Computed values

Compound & Symmetry & Case & Method & Remark & Result \\
\hline
Sr2AuGa4Ge3 & P-4m2 & neutral Xe interstitial, 40-atom cell, from the pure elements & PBEsol & doubtful & energy of formation 5.38 eV \\
FeNi2Pt & I-4m2 & Mo(Fe) center, 20% Mo-doped & r2SCAN & - & electronic density of states near the Fermi level (within about 0.4 eV) 0.805 states/eV per atom; DOS spin polarization near E_F -47.58 %; total spin magnetic moment of the cell 20.16 Bohr magnetons; max. atomic spin moment m_s 3.322 Bohr magnetons \\
FePdSi2Y & I-4m2 & V(Fe)× center, relative to the pure elements, supercell of 25 atoms & MACE-MPA-0 (machine-learned potential) & - & energy of formation 1.12 eV \\
As4La5P & Immm & - & PET-OMat-S (machine-learned potential) & - & formation energy per atom -1.56 eV atom⁻¹ \\
AlB6Hf2 & - & (10-10) film, ~9 Å thick ({11-20} of the parent hexagonal lattice), outermost Hf replaced by Nb & HSE06 & doubtful & electron work function 4.88 eV \\
CrN6TiZr4 & P3m1 & - & r2SCAN & - & electronic density of states near the Fermi level (within about 0.4 eV) 0.301 states/eV per atom; DOS spin polarization near E_F -11.06 %; max. atomic spin moment m_s 2.378 Bohr magnetons \\
Al5Cu2Ni2Ru & - & (110) film, roughly 8 angstroms thick, using the ordered phase's crystallographic axes, outermost aluminum atoms replaced by platinum & HSE06 & - & theoretical bandgap energy 0.00 eV \\
B2F2O3Sn & P31m & - & rVV10 & - & average electron effective mass 1.08 m₀ \\